Formula & Space group & Functional & Result \\
\hline
BaAgF6 & R-3m & r2SCAN & elongation of the crystal's equilibrium form 2.03; equilibrium crystal shape (ECS) flatness 1; area fraction of the dominant facet family in the Wulff shape 74 %; mean specific surface energy of the Wulff polyhedron 0.22 J/m²; 5 nm particle formation energy -2.213 eV atom⁻¹; sphericity (Wulff construction) 0.85 \\
CuKRbSe$_4$V & P2/c & r2SCAN+rVV10 & elongation of the crystal's equilibrium form 1.81; equilibrium crystal shape (ECS) flatness 1.67; area fraction of the dominant facet family in the Wulff shape 58 %; mean specific surface energy of the Wulff polyhedron 0.35 J/m²; 5 nm particle formation energy -0.926 eV atom⁻¹; sphericity (Wulff construction) 0.81 \\
BBa$_2$Ge$_2$N & P2$_1$/m & r2SCAN+rVV10 & elongation of the crystal's equilibrium form 1.36; equilibrium crystal shape (ECS) flatness 4.19; area fraction of the dominant facet family in the Wulff shape 72 %; mean specific surface energy of the Wulff polyhedron 0.40 J/m²; 5 nm particle formation energy -0.829 eV atom⁻¹; sphericity (Wulff construction) 0.61 \\
As$_2$BTi$_6$ & P$\bar{6}$2m & r2SCAN & elongation of the crystal's equilibrium form 1.06; equilibrium crystal shape (ECS) flatness 1; area fraction of the dominant facet family in the Wulff shape 41 %; mean specific surface energy of the Wulff polyhedron 2.17 J/m²; 5 nm particle formation energy -0.636 eV atom⁻¹; sphericity (Wulff construction) 0.97 \\
bismuth indium sulfide Bi$_4$In$_2$S$_9$ & P$\bar{3}$c1 & r2SCAN+rVV10 & elongation of the crystal's equilibrium form 1; equilibrium crystal shape (ECS) flatness 1.11; area fraction of the dominant facet family in the Wulff shape 32 %; mean specific surface energy of the Wulff polyhedron 0.41 J/m²; 5 nm particle formation energy -0.411 eV atom⁻¹; sphericity (Wulff construction) 0.92 \\
palladium silicide Pd$_{13}$Si$_2$ & P$\bar{1}$ & r2SCAN & elongation of the crystal's equilibrium form 1.03; equilibrium crystal shape (ECS) flatness 1.01; area fraction of the dominant facet family in the Wulff shape 15 %; mean specific surface energy of the Wulff polyhedron 1.51 J/m²; 5 nm particle formation energy -0.123 eV atom⁻¹; sphericity (Wulff construction) 0.95 \\
Ra2OsO6 & Pnnm & r2SCAN & elongation of the crystal's equilibrium form 1.08; equilibrium crystal shape (ECS) flatness 1.35; area fraction of the dominant facet family in the Wulff shape 36 %; mean specific surface energy of the Wulff polyhedron 0.52 J/m²; 5 nm particle formation energy -1.985 eV atom⁻¹; sphericity (Wulff construction) 0.91 \\
GeNi$_8$Si$_{12}$Zn$_3$ & P1 & r2SCAN & elongation of the crystal's equilibrium form 1.02; equilibrium crystal shape (ECS) flatness 1.02; mean specific surface energy of the Wulff polyhedron 1.44 J/m²; 5 nm particle formation energy -0.189 eV atom⁻¹; sphericity (Wulff construction) 0.92 \\
fcc Ir & Fm$\bar{3}$m & r2SCAN & elongation of the crystal's equilibrium form 1; equilibrium crystal shape (ECS) flatness 1; mean specific surface energy of the Wulff polyhedron 2.68 J/m²; 5 nm particle formation energy 0.310 eV atom⁻¹; sphericity (Wulff construction) 0.92 \\
Sr$_2$Pt$_2$Al intermetallic & P3$_1$21 & r2SCAN & elongation of the crystal's equilibrium form 1.12; equilibrium crystal shape (ECS) flatness 1; area fraction of the dominant facet family in the Wulff shape 42 %; mean specific surface energy of the Wulff polyhedron 0.81 J/m²; 5 nm particle formation energy -0.803 eV atom⁻¹; sphericity (Wulff construction) 0.95 \\
As$_3$Sc$_7$Se & P4/nmm & r2SCAN & elongation of the crystal's equilibrium form 1; equilibrium crystal shape (ECS) flatness 1.39; area fraction of the dominant facet family in the Wulff shape 43 %; mean specific surface energy of the Wulff polyhedron 0.92 J/m²; 5 nm particle formation energy -1.059 eV atom⁻¹; sphericity (Wulff construction) 0.88 \\
Lu4Ni3Si3I & P63/mmc & r2SCAN & elongation of the crystal's equilibrium form 1; area fraction of the dominant facet family in the Wulff shape 67 %; mean specific surface energy of the Wulff polyhedron 0.63 J/m² \\
rubidium yttrium hafnium oxide RbYHf$_2$O$_6$ & P2$_1$/m & r2SCAN+rVV10 & elongation of the crystal's equilibrium form 1.01; equilibrium crystal shape (ECS) flatness 1.04; area fraction of the dominant facet family in the Wulff shape 20 %; mean specific surface energy of the Wulff polyhedron 1.47 J/m²; 5 nm particle formation energy -3.418 eV atom⁻¹; sphericity (Wulff construction) 0.92 \\
Sc3InN2 & P63/mmc & r2SCAN+rVV10 & elongation of the crystal's equilibrium form 1.27; equilibrium crystal shape (ECS) flatness 1; area fraction of the dominant facet family in the Wulff shape 41 %; mean specific surface energy of the Wulff polyhedron 1.72 J/m²; 5 nm particle formation energy -1.482 eV atom⁻¹; sphericity (Wulff construction) 0.93 \\
Hg2CdTeSe2 & Cmc21 & r2SCAN+rVV10 & elongation of the crystal's equilibrium form 1.42; equilibrium crystal shape (ECS) flatness 1.05; area fraction of the dominant facet family in the Wulff shape 26 %; mean specific surface energy of the Wulff polyhedron 0.32 J/m²; 5 nm particle formation energy -0.257 eV atom⁻¹; sphericity (Wulff construction) 0.91 \\
sodium platinum silicide NaPt$_4$Si$_3$ & P4/mmm & r2SCAN & elongation of the crystal's equilibrium form 1; equilibrium crystal shape (ECS) flatness 1.08; area fraction of the dominant facet family in the Wulff shape 52 %; mean specific surface energy of the Wulff polyhedron 1.17 J/m²; 5 nm particle formation energy -0.574 eV atom⁻¹; sphericity (Wulff construction) 0.93 \\